tetragonal WIr₂Ga [No. 123]; PBEsol; min. optical phonon freq. at Γ (imag. as negative) 99.09 cm^-1